Computed values

Compound & Space group & Case & Method & Result \\
\hline
MgTeO$_4$ & I$\bar{4}$, No. 82 & - & SevenNet-0 (machine-learned potential) & Hill shear modulus 7.09 GPa; Hill Young's modulus E$_H$ 16.95 GPa; second-order elastic constant C$_{11}$ 25.43 GPa; second-order elastic constant C$_{12}$ -2.98 GPa; second-order elastic constant C$_{13}$ 6.08 GPa; second-order elastic constant C$_{33}$ 14.48 GPa \\
ordered Al$_{0.5}$In$_{0.5}$P$_{0.5}$As$_{0.25}$Sb$_{0.25}$ & P1, No. 1 & - & PET-OMat-S (machine-learned potential) & Hill shear modulus 31.95 GPa; Hill Young's modulus E$_H$ 81.08 GPa; maximum phonon frequency at Γ (simulation cell) 409.1 cm-1; enthalpy of mixing ΔH$_{mix}$ from the I$\bar{4}$ end members In$_4$P$_2$AsSb and Al$_4$P$_2$AsSb -0.390 meV per atom; Voigt-Reuss-Hill Poisson ratio ν$_{VRH}$ 0.269; Vickers hardness (empirical model) 4.825 GPa \\
Mg$_2$ZnCu$_2$O$_5$ & Imm2, No. 44 & - & MACE-MPA-0 (machine-learned potential) & Hill shear modulus 27.05 GPa; Hill Young's modulus E$_H$ 75.26 GPa; Voigt-Reuss-Hill Poisson ratio ν$_{VRH}$ 0.391; polycrystalline P-wave velocity 5.876 km s⁻¹; isotropic aggregate V$_S$ 2.485 km s⁻¹; elastic-constant Debye temperature T$_D$ 363.7 K \\
Sn$_3$S$_2$Se$_4$ & P3m1, No. 156 & - & SevenNet-l3i5+D3(BJ) (machine-learned potential) & Hill shear modulus 15.72 GPa; Hill Young's modulus E$_H$ 40.12 GPa; second-order elastic constant C$_{11}$ 90.80 GPa; second-order elastic constant C$_{12}$ 36.41 GPa; second-order elastic constant C$_{13}$ 13.97 GPa; second-order elastic constant C$_{33}$ 24.37 GPa \\
BaCuAuF6 & C2 & - & PBEsol & Hill shear modulus 17.19 GPa; Hill Young's modulus E$_H$ 45.39 GPa; largest atomic spin magnetic moment 0.418 Bohr magnetons; Voigt-Reuss-Hill Poisson ratio ν$_{VRH}$ 0.320; polycrystalline P-wave velocity 3.289 km s⁻¹ \\
Ru$_3$Ni & Pmm2, No. 25 & - & MACE-MPA-0 (machine-learned potential) & Hill shear modulus 145.6 GPa; Hill Young's modulus E$_H$ 375.3 GPa; Voigt-Reuss-Hill Poisson ratio ν$_{VRH}$ 0.289; polycrystalline P-wave velocity 6.565 km s⁻¹; isotropic aggregate V$_S$ 3.575 km s⁻¹; elastic-constant Debye temperature T$_D$ 502.5 K \\
AgBiOSe & P4/nmm & - & LDA & Hill shear modulus 38.77 GPa; Hill Young's modulus E$_H$ 101.5 GPa; second-order elastic constant C$_{11}$ 149.6 GPa; second-order elastic constant C$_{12}$ 81.40 GPa; second-order elastic constant C$_{13}$ 61.92 GPa \\
hexagonal K3Bi & P63/mmc & - & PET-OMAD-S (machine-learned potential) & Hill shear modulus 6.23 GPa; Hill Young's modulus E$_H$ 15.62 GPa; second-order elastic constant C$_{11}$ 21.11 GPa; second-order elastic constant C$_{12}$ 8.52 GPa; second-order elastic constant C$_{13}$ 3.00 GPa; second-order elastic constant C$_{33}$ 23.49 GPa \\
KNa$_2$ZnH$_5$ & Immm, No. 71 & - & PET-OMat-S (machine-learned potential) & Hill shear modulus 19.02 GPa; Hill Young's modulus E$_H$ 46.51 GPa; Voigt-Reuss-Hill Poisson ratio ν$_{VRH}$ 0.223; polycrystalline P-wave velocity 4.963 km s⁻¹; isotropic aggregate V$_S$ 2.964 km s⁻¹; elastic-constant Debye temperature T$_D$ 412.7 K \\
IrGaO$_4$ & I4$_1$md, No. 109 & - & SevenNet-l3i5 (machine-learned potential) & Hill shear modulus 81.38 GPa; Hill Young's modulus E$_H$ 216.5 GPa; second-order elastic constant C$_{11}$ 369.1 GPa; second-order elastic constant C$_{12}$ 70.33 GPa; second-order elastic constant C$_{13}$ 162.0 GPa; second-order elastic constant C$_{33}$ 419.4 GPa \\
Zr$_4$Ga$_3$Si$_5$ & Cm, No. 8 & - & PET-OMat-S (machine-learned potential) & Hill shear modulus 74.35 GPa; Hill Young's modulus E$_H$ 181.0 GPa; Voigt-Reuss-Hill Poisson ratio ν$_{VRH}$ 0.217; polycrystalline P-wave velocity 6.034 km s⁻¹; isotropic aggregate V$_S$ 3.626 km s⁻¹; elastic-constant Debye temperature T$_D$ 460.1 K \\
ordered Mg$_{0.5}$Zn$_{0.5}$Se & I$\bar{4}$2d, No. 122 & - & PET-OMat-S (machine-learned potential) & Hill shear modulus 21.14 GPa; Hill Young's modulus E$_H$ 55.57 GPa; second-order elastic constant C$_{11}$ 68.17 GPa; second-order elastic constant C$_{12}$ 41.05 GPa; second-order elastic constant C$_{13}$ 41.17 GPa; second-order elastic constant C$_{33}$ 66.62 GPa \\
NbVCu$_8$ & Cmmm, No. 65 & - & PET-OMat-S (machine-learned potential) & Hill shear modulus 50.19 GPa; Hill Young's modulus E$_H$ 135.2 GPa; Voigt-Reuss-Hill Poisson ratio ν$_{VRH}$ 0.347; polycrystalline P-wave velocity 5.006 km s⁻¹; isotropic aggregate V$_S$ 2.424 km s⁻¹; elastic-constant Debye temperature T$_D$ 347.8 K \\
W$_3$V$_2$C$_5$ & P$\bar{6}$m2, No. 187 & - & SevenNet-0 (machine-learned potential) & Hill shear modulus 117.6 GPa; Hill Young's modulus E$_H$ 313.6 GPa; second-order elastic constant C$_{11}$ 431.4 GPa; second-order elastic constant C$_{12}$ 243.4 GPa; second-order elastic constant C$_{13}$ 199.4 GPa; second-order elastic constant C$_{33}$ 708.0 GPa \\
ordered CsMg$_{0.5}$Cd$_{0.5}$Br$_3$ & Fm$\bar{3}$m, No. 225 & - & PET-MAD-S 1.6 (machine-learned potential) & Hill shear modulus 15.54 GPa; Hill Young's modulus E$_H$ 39.17 GPa; second-order elastic constant C$_{11}$ 47.69 GPa; second-order elastic constant C$_{12}$ 16.98 GPa; second-order elastic constant C$_{44}$ 15.67 GPa; Voigt-Reuss-Hill Poisson ratio ν$_{VRH}$ 0.260 \\
Cs$_2$TeI$_4$ & I4/mmm, No. 139 & - & PET-MAD-S 1.6 (machine-learned potential) & Hill shear modulus 4.57 GPa; Hill Young's modulus E$_H$ 11.28 GPa; second-order elastic constant C$_{11}$ 13.57 GPa; second-order elastic constant C$_{12}$ 4.83 GPa; second-order elastic constant C$_{13}$ 4.33 GPa; second-order elastic constant C$_{33}$ 10.31 GPa \\
Mg3N2 & P63/mmc & - & PET-OMAD-S (machine-learned potential) & Hill shear modulus 73.20 GPa; Hill Young's modulus E$_H$ 180.2 GPa; second-order elastic constant C$_{11}$ 210.5 GPa; second-order elastic constant C$_{12}$ 92.16 GPa; second-order elastic constant C$_{13}$ 48.67 GPa; second-order elastic constant C$_{33}$ 209.0 GPa \\
Ta$_3$NbW$_2$C$_3$ & P3m1, No. 156 & - & PET-OMat-S (machine-learned potential) & Hill shear modulus 126.2 GPa; Hill Young's modulus E$_H$ 324.8 GPa; second-order elastic constant C$_{11}$ 451.1 GPa; second-order elastic constant C$_{12}$ 139.1 GPa; second-order elastic constant C$_{13}$ 159.8 GPa; second-order elastic constant C$_{33}$ 469.8 GPa \\
KCdSbBr$_3$Cl$_3$ & P1, No. 1 & - & PET-OMAD-S (machine-learned potential) & Hill shear modulus 4.67 GPa; Hill Young's modulus E$_H$ 12.51 GPa; maximum phonon frequency at Γ (simulation cell) 221.7 cm-1; enthalpy of mixing ΔH$_{mix}$ from the P312 end members KCdSbCl$_6$ and KCdSbBr$_6$ -0.372 meV per atom; Voigt-Reuss-Hill Poisson ratio ν$_{VRH}$ 0.339; polycrystalline P-wave velocity 2.333 km s⁻¹ \\
Zr$_2$CuPdAl$_2$ & C2/m, No. 12 & - & SevenNet-0 (machine-learned potential) & Hill shear modulus 29.19 GPa; Hill Young's modulus E$_H$ 81.26 GPa; Voigt-Reuss-Hill Poisson ratio ν$_{VRH}$ 0.392; polycrystalline P-wave velocity 4.971 km s⁻¹; isotropic aggregate V$_S$ 2.097 km s⁻¹; elastic-constant Debye temperature T$_D$ 274.9 K \\
RbRhTe2 & R3m & - & PET-MAD-S 1.6+D3(BJ) (machine-learned potential) & Hill shear modulus 25.33 GPa; Hill Young's modulus E$_H$ 64.54 GPa; second-order elastic constant C$_{11}$ 80.84 GPa; second-order elastic constant C$_{12}$ 31.12 GPa; second-order elastic constant C$_{13}$ 30.55 GPa; second-order elastic constant C$_{33}$ 81.95 GPa \\
zinc-blende MgSe & F-43m & at 1 GPa & r2SCAN & Hill shear modulus 17.77 GPa; Hill Young's modulus E$_H$ 48.07 GPa; second-order elastic constant C$_{11}$ 67.06 GPa; second-order elastic constant C$_{12}$ 48.01 GPa; second-order elastic constant C$_{44}$ 26.94 GPa \\
NiPt$_2$Cu & Pmmm, No. 47 & - & SevenNet-0 (machine-learned potential) & Hill shear modulus 57.71 GPa; Hill Young's modulus E$_H$ 157.9 GPa; Voigt-Reuss-Hill Poisson ratio ν$_{VRH}$ 0.368; polycrystalline P-wave velocity 4.219 km s⁻¹; isotropic aggregate V$_S$ 1.929 km s⁻¹; elastic-constant Debye temperature T$_D$ 270.4 K \\
CsYSe$_2$ & R3m, No. 160 & - & PBEsol & Hill shear modulus 21.38 GPa; Hill Young's modulus E$_H$ 53.82 GPa; second-order elastic constant C$_{11}$ 64.35 GPa; second-order elastic constant C$_{12}$ 22.86 GPa; second-order elastic constant C$_{13}$ 20.59 GPa \\